Computed values

[rVV10] MoOBr2Cl2 (space group P1): volume = 24.4 Å³ per atom
[GAM] Al2NP (space group P3m1), biaxially strained by +0.8% in the (11-20) plane: volume = 15.3 Å³ per atom
[GAM] CaTlO6I (space group P312): volume = 14.7 Å³ per atom
[r2SCAN+rVV10] PbBi2HfO6 (space group R3): volume = 15.4 Å³ per atom
[r2SCAN] SrGa2P2 (space group R-3m): volume = 22.4 Å³ per atom
[MACE-MPA-0 (machine-learned potential)] CaGa2As2O7 (space group R32): volume = 16.0 Å³ per atom
[r2SCAN] HfV2O4 (space group I4_1/amd): volume = 10.3 Å³ per atom
[r2SCAN] Mg2EuAs2 (space group P-3m1): volume = 24.2 Å³ per atom